First-principles data

Compound, Space group, Method, Result
AgPd₆Pt, No. 123, DFT (r2SCAN), "electrons per atom (filled shells, Pd 4d) 9.3; band centre from the Fermi level (filled shells, Pd 4d) -2.48 eV; electrons per atom (filled shells, Pt 5d) 8.9; band centre from the Fermi level (filled shells, Pt 5d) -3.00 eV; electrons per atom (filled shells, Ag 4d) 9.8; band centre from the Fermi level (filled shells, Ag 4d) -4.21 eV"
Y4Mn7Ge6, Im-3m, DFT (r2SCAN), "electrons per atom (filled shells, Ge 4p) 3.3; band centre from the Fermi level (filled shells, Ge 4p) -3.11 eV"
NbW₄Zr, No. 216, DFT (r2SCAN), "electrons per atom (filled shells, Zr 4d) 2.9; band centre from the Fermi level (filled shells, Zr 4d) -2.21 eV; electrons per atom (filled shells, Nb 4d) 4.1; band centre from the Fermi level (filled shells, Nb 4d) -2.14 eV; electrons per atom (filled shells, W 5d) 5.0; band centre from the Fermi level (filled shells, W 5d) -2.74 eV"
La2Co5Si4, Fmmm, DFT (r2SCAN), "electrons per atom (filled shells, La 5d) 2.3; band centre from the Fermi level (filled shells, La 5d) -2.65 eV; electrons per atom (filled shells, La 4f) 0.2; band centre from the Fermi level (filled shells, La 4f) -1.76 eV; electrons per atom (filled shells, Co 3d) 8.0; band centre from the Fermi level (filled shells, Co 3d) -2.05 eV"
BiMg₁₄Sn, No. 38, DFT (r2SCAN), "electrons per atom (filled shells, Sn 5s) 1.8; band centre from the Fermi level (filled shells, Sn 5s) -7.25 eV; electrons per atom (filled shells, Sn 5p) 3.7; band centre from the Fermi level (filled shells, Sn 5p) -3.00 eV; electrons per atom (filled shells, Bi 6s) 1.9; band centre from the Fermi level (filled shells, Bi 6s) -11.40 eV"
Ti3GaC, Pmmn, DFT (r2SCAN), "electrons per atom (filled shells, C 2p) 3.4; band centre from the Fermi level (filled shells, C 2p) -3.46 eV"
PdZn₂Zr, No. 216, DFT (r2SCAN), "electrons per atom (filled shells, Zr 4d) 3.6; band centre from the Fermi level (filled shells, Zr 4d) -2.09 eV; electrons per atom (filled shells, Pd 4d) 9.3; band centre from the Fermi level (filled shells, Pd 4d) -3.43 eV; electrons per atom (filled shells, Zn 3d) 10; band centre from the Fermi level (filled shells, Zn 3d) -7.31 eV"
C3H11MnNO8P2, P-1, r2SCAN+U+rVV10, "electrons per atom (filled shells, C 2p) 2.9; band centre from the valence band top (filled shells, C 2p) -5.75 eV; electrons per atom (filled shells, P 3p) 1.3; band centre from the valence band top (filled shells, P 3p) -6.14 eV; electrons per atom (filled shells, O 2p) 5.0; band centre from the valence band top (filled shells, O 2p) -4.24 eV"
Bi₃Th₅, No. 193, r2SCAN+rVV10, "electrons per atom (filled shells, Th 6d) 3.0; band centre from the Fermi level (filled shells, Th 6d) -1.93 eV; electrons per atom (filled shells, Th 5f) 0.4; band centre from the Fermi level (filled shells, Th 5f) -1.40 eV; electrons per atom (filled shells, Bi 6s) 1.5; band centre from the Fermi level (filled shells, Bi 6s) -11.40 eV"
Sc6As3TeS2, C2/m, DFT (r2SCAN), "electrons per atom (filled shells, Te 5s) 1.7; band centre from the Fermi level (filled shells, Te 5s) -12.84 eV; electrons per atom (filled shells, Te 5p) 4.6; band centre from the Fermi level (filled shells, Te 5p) -4.38 eV; electrons per atom (filled shells, S 3p) 4.9; band centre from the Fermi level (filled shells, S 3p) -5.20 eV"
Al₂B₆Zr, No. 191, DFT (r2SCAN), "electrons per atom (filled shells, Zr 4d) 3.2; band centre from the Fermi level (filled shells, Zr 4d) -4.28 eV; electrons per atom (filled shells, Al 3p) 1.4; band centre from the Fermi level (filled shells, Al 3p) -7.72 eV; electrons per atom (filled shells, B 2p) 2.6; band centre from the Fermi level (filled shells, B 2p) -5.57 eV"
FeGa₄Ru₅, No. 123, DFT (r2SCAN), "electrons per atom (filled shells, Fe 3d) 6.4; band centre from the Fermi level (filled shells, Fe 3d) -3.58 eV; electrons per atom (filled shells, Ru 4d) 7.5; band centre from the Fermi level (filled shells, Ru 4d) -2.26 eV; electrons per atom (filled shells, Ga 4s) 1.0; band centre from the Fermi level (filled shells, Ga 4s) -7.52 eV"
AgNiSn₂, No. 164, DFT (r2SCAN), "electrons per atom (filled shells, Sn 5p) 2.8; band centre from the Fermi level (filled shells, Sn 5p) -3.10 eV"
GaI₆U, No. 12, r2SCAN+rVV10, "electrons per atom (filled shells, I 5p) 5.1; band centre from the valence band top (filled shells, I 5p) -2.18 eV"
CoNi₂S₄, No. 74, DFT (r2SCAN), "electrons per atom (filled shells, Ni 3d) 8.6; band centre from the Fermi level (filled shells, Ni 3d) -2.50 eV; electrons per atom (filled shells, Co 3d) 7.7; band centre from the Fermi level (filled shells, Co 3d) -2.12 eV; electrons per atom (filled shells, S 3p) 4.5; band centre from the Fermi level (filled shells, S 3p) -4.47 eV"
Li2YCl5, Cmcm, r2SCAN+rVV10, "electrons per atom (filled shells, Y 4d) 1.6; electrons per atom (filled shells, Cl 3p) 5.6; band centre from the valence band top (filled shells, Cl 3p) -1.53 eV"
C₃OS₃Sc₈, No. 166, DFT (r2SCAN), "electrons per atom (filled shells, S 3p) 4.8; band centre from the Fermi level (filled shells, S 3p) -4.90 eV"
Br₃Sc₂, No. 12, r2SCAN+rVV10, "electrons per atom (filled shells, Sc 3d) 1.7; band centre from the valence band top (filled shells, Sc 3d) -2.04 eV; electrons per atom (filled shells, Br 4p) 5.4; band centre from the valence band top (filled shells, Br 4p) -4.71 eV"
BMnO₄Pb, No. 62, r2SCAN+U, "electrons per atom (filled shells, Pb 6s) 1.8; band centre from the valence band top (filled shells, Pb 6s) -6.78 eV; electrons per atom (filled shells, Pb 6p) 0.9; band centre from the valence band top (filled shells, Pb 6p) -4.27 eV; electrons per atom (filled shells, Mn 3d) 4.9; band centre from the valence band top (filled shells, Mn 3d) -4.21 eV"
Ga₄IrNiSr₂, No. 38, DFT (r2SCAN), "electrons per atom (filled shells, Ni 3d) 8.9; band centre from the Fermi level (filled shells, Ni 3d) -1.83 eV; electrons per atom (filled shells, Ir 5d) 8.3; band centre from the Fermi level (filled shells, Ir 5d) -2.59 eV; electrons per atom (filled shells, Ga 4s) 1.2; band centre from the Fermi level (filled shells, Ga 4s) -6.45 eV"
La2Ni3, Cmce, DFT (r2SCAN), "electrons per atom (filled shells, La 5d) 2.5; band centre from the Fermi level (filled shells, La 5d) -2.37 eV; electrons per atom (filled shells, La 4f) 0.2; band centre from the Fermi level (filled shells, La 4f) -1.83 eV; electrons per atom (filled shells, Ni 3d) 8.8; band centre from the Fermi level (filled shells, Ni 3d) -1.95 eV"
C₁₂H₁₃NO₃, No. 4, r2SCAN+rVV10, "electrons per atom (filled shells, C 2p) 2.7; band centre from the valence band top (filled shells, C 2p) -4.47 eV; electrons per atom (filled shells, H 1s) 0.7; band centre from the valence band top (filled shells, H 1s) -5.12 eV; electrons per atom (filled shells, O 2p) 4.6; band centre from the valence band top (filled shells, O 2p) -3.12 eV"
CaZnTeO5, C2/c, DFT (r2SCAN), "electrons per atom (filled shells, Zn 3d) 9.9; band centre from the valence band top (filled shells, Zn 3d) -3.94 eV; electrons per atom (filled shells, Te 5s) 0.7; band centre from the valence band top (filled shells, Te 5s) -9.61 eV; electrons per atom (filled shells, Te 5p) 1.2; band centre from the valence band top (filled shells, Te 5p) -5.48 eV"
CeRuSi, No. 129, DFT (r2SCAN), "electrons per atom (filled shells, Ce 5d) 2.3; band centre from the Fermi level (filled shells, Ce 5d) -2.09 eV; electrons per atom (filled shells, Ce 4f) 1.1; band centre from the Fermi level (filled shells, Ce 4f) -0.48 eV; electrons per atom (filled shells, Ru 4d) 7.4; band centre from the Fermi level (filled shells, Ru 4d) -2.65 eV"
CaGa₉Rh₂, No. 191, DFT (r2SCAN), "electrons per atom (filled shells, Rh 4d) 8.3; band centre from the Fermi level (filled shells, Rh 4d) -3.79 eV; electrons per atom (filled shells, Ga 4s) 1.1; band centre from the Fermi level (filled shells, Ga 4s) -6.83 eV; electrons per atom (filled shells, Ga 4p) 2.1; band centre from the Fermi level (filled shells, Ga 4p) -4.03 eV"
Ti3Nb2B6, Cmmm, DFT (r2SCAN), "electrons per atom (filled shells, Ti 3d) 2.8; band centre from the Fermi level (filled shells, Ti 3d) -2.13 eV; electrons per atom (filled shells, Nb 4d) 4.1; band centre from the Fermi level (filled shells, Nb 4d) -2.67 eV; electrons per atom (filled shells, B 2p) 2.6; band centre from the Fermi level (filled shells, B 2p) -4.09 eV"
Pd₄Sc₅Sn, No. 123, DFT (r2SCAN), "electrons per atom (filled shells, Sc 3d) 1.8; band centre from the Fermi level (filled shells, Sc 3d) -2.35 eV; electrons per atom (filled shells, Pd 4d) 9.3; band centre from the Fermi level (filled shells, Pd 4d) -3.72 eV; electrons per atom (filled shells, Sn 5s) 1.5; band centre from the Fermi level (filled shells, Sn 5s) -7.86 eV"
4H-Br₂Cd, -, r2SCAN+rVV10, "electrons per atom (filled shells, Cd 4d) 10; band centre from the valence band top (filled shells, Cd 4d) -6.94 eV; electrons per atom (filled shells, Br 4p) 5.6; band centre from the valence band top (filled shells, Br 4p) -1.37 eV"
CdK₂O₄Zn₂, No. 12, DFT (r2SCAN), "electrons per atom (filled shells, K 3p) 6.0; band centre from the valence band top (filled shells, K 3p) -13.11 eV; electrons per atom (filled shells, Cd 4d) 9.9; band centre from the valence band top (filled shells, Cd 4d) -7.29 eV; electrons per atom (filled shells, Zn 3d) 9.9; band centre from the valence band top (filled shells, Zn 3d) -5.27 eV"
C₆H₂₂B₁₀Ge₂, No. 13, r2SCAN+rVV10, "electrons per atom (filled shells, Ge 4s) 1.1; band centre from the valence band top (filled shells, Ge 4s) -7.60 eV; electrons per atom (filled shells, Ge 4p) 2.1; band centre from the valence band top (filled shells, Ge 4p) -2.61 eV; electrons per atom (filled shells, B 2p) 2.3; band centre from the valence band top (filled shells, B 2p) -3.72 eV"
Y3Pt2Au, Cmmm, DFT (r2SCAN), "electrons per atom (filled shells, Y 4d) 2.1; band centre from the Fermi level (filled shells, Y 4d) -2.90 eV; electrons per atom (filled shells, Pt 5d) 9.0; band centre from the Fermi level (filled shells, Pt 5d) -3.43 eV; electrons per atom (filled shells, Au 5d) 9.6; band centre from the Fermi level (filled shells, Au 5d) -5.21 eV"
C24H20Cl2CuN4O4, P-1, r2SCAN+rVV10, "electrons per atom (filled shells, C 2p) 2.6; band centre from the valence band top (filled shells, C 2p) -5.52 eV; electrons per atom (filled shells, O 2p) 4.8; band centre from the valence band top (filled shells, O 2p) -4.02 eV; electrons per atom (filled shells, Cl 3p) 5.7; band centre from the valence band top (filled shells, Cl 3p) -1.31 eV"